Calculated properties

When H at an interstitial site in low-density amorphous InGaZnO$_4$, ρ = 5.24 g cm⁻³ (168-atom sample no. 6) is calculated with HISS + transition-state theory with r²SCAN prefactors (remark: a learned potential made the glass; the activation energy is too high, to judge by measurements), the defect diffusivity at 100 °C in charge state +1, as log10(D in cm²/s) is -21.7, the defect diffusivity at 200 °C in charge state +1, as log10(D in cm²/s) is -17.5, the defect diffusivity at 300 °C in charge state +1, as log10(D in cm²/s) is -14.7 and the defect diffusivity at 400 °C in charge state +1, as log10(D in cm²/s) is -12.8.
We ran HSE06 (relaxed in HSE06) + transition-state theory with r²SCAN prefactors on hydrogen interstitial defect in a-Ga-Zn-O, Ga/Zn = 1/2 (mean over samples) (remark: a learned potential made the glass; the activation energy is too high, to judge by measurements) and found that its base-10 logarithm of the defect diffusivity in cm²/s at 100 °C, Fermi energy at the conduction band edge, with trapping at charge -1 is -19.4, its base-10 logarithm of the defect diffusivity in cm²/s at 200 °C, Fermi energy at the conduction band edge, with trapping at charge -1 is -15.6, its base-10 logarithm of the defect diffusivity in cm²/s at 300 °C, Fermi energy at the conduction band edge, with trapping at charge -1 is -13.1 and its base-10 logarithm of the defect diffusivity in cm²/s at 400 °C, Fermi energy at the conduction band edge, with trapping at charge -1 is -11.4.
When oxygen vacancy in amorphous indium–gallium–zinc oxide (In:Ga:Zn atomic ratio 3:1:2) (168-atom sample no. 2) is calculated with HISS + transition-state theory with r²SCAN prefactors (remark: a learned potential made the glass; not checked against measurements), the base-10 logarithm of the defect diffusivity in cm²/s at 100 °C, Fermi energy at the conduction band edge, with trapping at charge 0 is -19.1, the base-10 logarithm of the defect diffusivity in cm²/s at 200 °C, Fermi energy at the conduction band edge, with trapping at charge 0 is -15.3, the base-10 logarithm of the defect diffusivity in cm²/s at 300 °C, Fermi energy at the conduction band edge, with trapping at charge 0 is -12.9 and the base-10 logarithm of the defect diffusivity in cm²/s at 400 °C, Fermi energy at the conduction band edge, with trapping at charge 0 is -11.3.
When oxygen vacancy in amorphous indium–gallium–zinc oxide (In:Ga:Zn atomic ratio 4:2:3) (168-atom sample no. 1) is calculated with HSE06 + transition-state theory with r²SCAN prefactors (remark: a learned potential made the glass; not checked against measurements), the base-10 logarithm of the defect diffusivity in cm²/s at 400 °C, Fermi energy at the conduction band edge, with trapping at charge 0 is -12.0.
We ran r²SCAN + transition-state theory on an O vacancy in amorphous In-Ga oxide (In:Ga = 1:5) (180-atom sample no. 7) (remark: a learned potential made the glass; not checked against measurements) and found that its defect diffusivity at 100 °C in charge state +2, as log10(D in cm²/s) is -21.1, its defect diffusivity at 200 °C in charge state +2, as log10(D in cm²/s) is -17.2, its defect diffusivity at 300 °C in charge state +2, as log10(D in cm²/s) is -14.7 and its defect diffusivity at 400 °C in charge state +2, as log10(D in cm²/s) is -12.9.
When a-In-Ga-Zn-O (In:Ga:Zn = 1:2:1) containing an H_i defect (171-atom sample no. 5) is calculated with HSE06 + transition-state theory with r²SCAN prefactors (remark: a learned potential made the glass; the activation energy is too high, to judge by measurements; the highest saddle's energy is only estimated), the defect diffusivity at 100 °C in charge state +1, as log10(D in cm²/s) is -16.6, the defect diffusivity at 200 °C in charge state +1, as log10(D in cm²/s) is -13.4, the defect diffusivity at 300 °C in charge state +1, as log10(D in cm²/s) is -11.4 and the defect diffusivity at 400 °C in charge state +1, as log10(D in cm²/s) is -10.0.
We ran HSE06 + transition-state theory with r²SCAN prefactors on interstitial H in amorphous Ga2O3 (180-atom sample no. 3) (remark: a learned potential made the glass; the activation energy is too high, to judge by measurements) and found that its defect diffusivity at 100 °C in charge state +1, as log10(D in cm²/s) is -18.1, its defect diffusivity at 200 °C in charge state +1, as log10(D in cm²/s) is -14.6, its defect diffusivity at 300 °C in charge state +1, as log10(D in cm²/s) is -12.2 and its defect diffusivity at 400 °C in charge state +1, as log10(D in cm²/s) is -10.6.
When amorphous In$_2$O$_3$ containing an H_i defect (180-atom sample no. 4) is calculated with r²SCAN + transition-state theory (remark: a learned potential made the glass; the activation energy is too high, to judge by measurements), the defect diffusivity at 100 °C in charge state +1, as log10(D in cm²/s) is -18.3, the defect diffusivity at 200 °C in charge state +1, as log10(D in cm²/s) is -14.7, the defect diffusivity at 300 °C in charge state +1, as log10(D in cm²/s) is -12.3 and the defect diffusivity at 400 °C in charge state +1, as log10(D in cm²/s) is -10.6.
When O-vacancy defect in an a-In-Zn-O film composition of In:Zn = 5:1 (atomic) (mean over samples) is calculated with HSE06 (relaxed in HSE06) + transition-state theory with r²SCAN prefactors (remark: a learned potential made the glass; not checked against measurements), the defect diffusivity at 100 °C in charge state +2, as log10(D in cm²/s) is -17.1, the defect diffusivity at 200 °C in charge state +2, as log10(D in cm²/s) is -13.8, the defect diffusivity at 300 °C in charge state +2, as log10(D in cm²/s) is -11.6 and the defect diffusivity at 400 °C in charge state +2, as log10(D in cm²/s) is -10.1.
We ran HISS + transition-state theory with r²SCAN prefactors on a-In-Ga-Zn-O (In:Ga:Zn = 5:1:6) containing an H_i defect (162-atom sample no. 1) (remark: a learned potential made the glass; the activation energy is too high, to judge by measurements; the highest saddle's energy is only estimated) and found that its defect diffusivity at 100 °C in charge state +1, as log10(D in cm²/s) is -16.0, its defect diffusivity at 200 °C in charge state +1, as log10(D in cm²/s) is -12.9, its defect diffusivity at 300 °C in charge state +1, as log10(D in cm²/s) is -10.9 and its defect diffusivity at 400 °C in charge state +1, as log10(D in cm²/s) is -9.5.
We ran HSE06 (relaxed in HSE06) + transition-state theory with r²SCAN prefactors on oxygen vacancy in amorphous indium–gallium–zinc oxide (In:Ga:Zn atomic ratio 1:1:2) (162-atom sample no. 2) (remark: a learned potential made the glass; not checked against measurements) and found that its defect diffusivity at 100 °C in charge state +2, as log10(D in cm²/s) is -19.9, its defect diffusivity at 200 °C in charge state +2, as log10(D in cm²/s) is -15.8, its defect diffusivity at 300 °C in charge state +2, as log10(D in cm²/s) is -13.3 and its defect diffusivity at 400 °C in charge state +2, as log10(D in cm²/s) is -11.5.
We ran DD-PBE0 + transition-state theory with r²SCAN prefactors on hydrogen interstitial defect in a-Ga-Zn-O, Ga/Zn = 1/5 (150-atom sample no. 5) (remark: a learned potential made the glass; the activation energy is too high, to judge by measurements) and found that its base-10 logarithm of the defect diffusivity in cm²/s at 100 °C, Fermi energy at the conduction band edge, with trapping at charge -1 is -18.8, its base-10 logarithm of the defect diffusivity in cm²/s at 200 °C, Fermi energy at the conduction band edge, with trapping at charge -1 is -14.9, its base-10 logarithm of the defect diffusivity in cm²/s at 300 °C, Fermi energy at the conduction band edge, with trapping at charge -1 is -12.3 and its base-10 logarithm of the defect diffusivity in cm²/s at 400 °C, Fermi energy at the conduction band edge, with trapping at charge -1 is -10.5.
We ran HISS + transition-state theory with r²SCAN prefactors on oxygen vacancy in amorphous indium–gallium–zinc oxide (In:Ga:Zn atomic ratio 1:3:6) (mean over samples) (remark: a learned potential made the glass; not checked against measurements) and found that its base-10 logarithm of the defect diffusivity in cm²/s at 100 °C, Fermi energy at the conduction band edge, with trapping at charge 0 is -32.6, its base-10 logarithm of the defect diffusivity in cm²/s at 200 °C, Fermi energy at the conduction band edge, with trapping at charge 0 is -25.9, its base-10 logarithm of the defect diffusivity in cm²/s at 300 °C, Fermi energy at the conduction band edge, with trapping at charge 0 is -21.5 and its base-10 logarithm of the defect diffusivity in cm²/s at 400 °C, Fermi energy at the conduction band edge, with trapping at charge 0 is -18.4.
We ran HSE06 (relaxed in HSE06) + transition-state theory with r²SCAN prefactors on O-vacancy defect in an a-Ga-Zn-O film composition of Ga:Zn = 1:1 (atomic) (162-atom sample no. 6) (remark: a learned potential made the glass; not checked against measurements) and found that its base-10 logarithm of the defect diffusivity in cm²/s at 100 °C, Fermi energy at the conduction band edge, with trapping at charge 0 is -32.8, its base-10 logarithm of the defect diffusivity in cm²/s at 200 °C, Fermi energy at the conduction band edge, with trapping at charge 0 is -26.1, its base-10 logarithm of the defect diffusivity in cm²/s at 300 °C, Fermi energy at the conduction band edge, with trapping at charge 0 is -21.8 and its base-10 logarithm of the defect diffusivity in cm²/s at 400 °C, Fermi energy at the conduction band edge, with trapping at charge 0 is -18.7.
We ran HSE06 (relaxed in HSE06) + transition-state theory with r²SCAN prefactors on an O vacancy in amorphous In-Zn oxide (In:Zn = 1:1) (mean over samples) (remark: a learned potential made the glass; not checked against measurements) and found that its base-10 logarithm of the defect diffusivity in cm²/s at 100 °C, Fermi energy at the conduction band edge, with trapping at charge 0 is -18.3, its base-10 logarithm of the defect diffusivity in cm²/s at 200 °C, Fermi energy at the conduction band edge, with trapping at charge 0 is -14.9, its base-10 logarithm of the defect diffusivity in cm²/s at 300 °C, Fermi energy at the conduction band edge, with trapping at charge 0 is -12.6 and its base-10 logarithm of the defect diffusivity in cm²/s at 400 °C, Fermi energy at the conduction band edge, with trapping at charge 0 is -11.1.
We ran r²SCAN + transition-state theory on O-vacancy defect in an a-Ga-Zn-O film composition of Ga:Zn = 5:1 (atomic) (174-atom sample no. 1) (remark: a learned potential made the glass; not checked against measurements; corrected for the glass's own relaxation; a lower path may be missing) and found that its defect diffusivity at 100 °C in charge state +2, as log10(D in cm²/s) is -27.4, its defect diffusivity at 200 °C in charge state +2, as log10(D in cm²/s) is -21.9, its defect diffusivity at 300 °C in charge state +2, as log10(D in cm²/s) is -18.3 and its defect diffusivity at 400 °C in charge state +2, as log10(D in cm²/s) is -15.9.